First-principles data

Task: estimate the r²SCAN result for MnPt<sub>4</sub>Cu<sub>3</sub> (space group I4/mmm).
Answer: bulk elastic modulus 204 GPa

Task: estimate the HSE result for WMn<sub>2</sub>P<sub>12</sub> (space group C2/c).
Answer: calculated band gap 0.54 eV

Task: estimate the r2SCAN+rVV10 result for an ordered Ge<sub>0.125</sub>Si<sub>0.875</sub>(310) slab (space group P-43m).
Answer: surface energy per unit area 1.65 J/m2

Q: What does derived from HSE06, and from the study of self-trapping (r2SCAN, with the carrier's self-interaction removed), with any spin-orbit correction give for Ba6ZrO8 (space group Fm-3m)?
A: The calculated conduction band minimum relative to the small hole polaron level, with any spin-orbit correction to E<sub>g</sub> is 2.50 eV.

Task: estimate the r²SCAN result for Y<sub>2</sub>Rh<sub>2</sub>Zn (space group Immm).
Answer: calculated band gap 0.00 eV

Task: estimate the the study of doping limits (r2SCAN, against HSE06's band edges) result for Ga<sub>2</sub>Ti<sub>2</sub>O<sub>7</sub> (space group P2<sub>1</sub>/c).
Answer: E<sub>CBM</sub> − E<sub>pin</sub> for n-type doping 1.03 eV and p-type Fermi level limit above E<sub>v</sub> 1.90 eV

Task: estimate the the study of a defect (r2SCAN, against HSE06's band edges) result for the Mg interstitial (Mg<sub>i</sub>) in monoclinic LaTaO<sub>4</sub> (space group P2<sub>1</sub>/c).
Answer: defect formation energy (DFE) with E<sub>F</sub> at the center of the band gap, under defect-favoring growth conditions -1.06 eV and interstitial formation energy at mid-gap (elemental reference) -2.35 eV

Task: estimate the GGA-PBEsol result for a Zr<sub>3</sub>Ti<sub>2</sub>Si<sub>3</sub>(10-12) slab (space group P6<sub>3</sub>/mcm).
Answer: E<sub>vac</sub> − E<sub>F</sub> 3.96 eV